r²SCAN predicts that Pd on Ge's site at the 90° Shockley partial in Ge [Fd-3m] (Burgers vector 1/6⟨112⟩, line along ⟨110⟩, glide plane (111), core structure: glide set, with the double-period reconstruction, one defect per 16.1 Å of line) (remark: this method missed its lab check in Si) has a segregation energy to the dislocation with EF at VBM + 0.02 eV, sign chosen so that positive means attraction of 0.93 eV and a segregation energy to the dislocation with EF at VBM + 0.24 eV, sign chosen so that positive means attraction of 1.12 eV.
dielectric-dependent r2SCAN hybrid on r2SCAN geometries gives Si-site Bi at a perfect (undissociated) screw dislocation in Si [Fd-3m] (Burgers vector 1/2⟨110⟩, line along ⟨110⟩, core structure: glide set, reconstructed with a double period, one defect per 15.4 Å of line) (remark: the same calculation in r2SCAN missed its lab check) an Eb to the dislocation (q = +1, Eb > 0 attractive) of 0.41 eV.
r²SCAN predicts that C-site P at the Si core of the vacancy-type Frank partial dislocation in SiC [P6_3mc] (4H polytype, b = 1/4[0001], u = ⟨11-20⟩, stacking-fault plane (0001), lowest-energy core model found, linear defect density 1 per 12.3 Å) (remark: this method missed its lab check in Si) has a segregation energy to the dislocation with EF at VBM + 0.57 eV, sign chosen so that positive means attraction of 2.18 eV and a segregation energy to the dislocation with EF at VBM + 1.74 eV, sign chosen so that positive means attraction of 2.18 eV.
HSE06 on r2SCAN geometries gives Fe_Ga at the As-core Lomer edge dislocation in GaAs [F-43m] (Burgers vector 1/2⟨110⟩, line along ⟨110⟩, glide plane (001), core structure: 5/7 ring, one defect per 16.0 Å of line) (remark: the same calculation in r2SCAN missed its lab check in Si; may be much too strong, as the cell's other dislocations add to the shear; includes the potential of a charged line, which depends on the cell; the crystal between the cell's cores is strongly sheared) a segregation energy to the dislocation with EF at VBM + 0.28 eV, sign chosen so that positive means attraction of 0.84 eV and a segregation energy to the dislocation with EF at VBM + 0.69 eV, sign chosen so that positive means attraction of 0.92 eV.